LAK on r2SCAN geometries predicts that an In atom (neighbours O at 2.03, 2.11, 2.14, 2.20 and 2.22 Å; nearest metal In at 3.19 Å; 4.32 Å from the defect) at an O vacancy holding one H (charge 0; as H on metal; the missing O was bonded to 1 In, 1 Ga and 1 Zn; nearest metals Zn at 1.7 Å, In at 2.1 Å, Ga at 2.5 Å, Zn at 3.2 Å and Zn at 3.5 Å) in amorphous InGaZnO4 (cooled at 270 K/ps) (remark: a learned potential made the glass; this form is never the stable one in HSE06) has a s-like net spin within the atom's PAW radius of 0.002 electrons, a l = 1 projected spin population in the atom's PAW augmentation sphere of 0.001 electrons and a l = 2 spin population in the atom's PAW augmentation sphere of 0.001 electrons.